First-principles data

BaSi on O-terminated diamond(001) by r2SCAN → specific interfacial energy -4.02 J/m2
V2H on top of 6H-SiC(000-1) by r2SCAN → specific interfacial energy 1.20 J/m2
Er5Ga3 on GaP(001) by r2SCAN → specific interfacial energy -0.98 J/m2
WB2 on top of In2AsP(001) by r2SCAN → specific interfacial energy 1.58 J/m2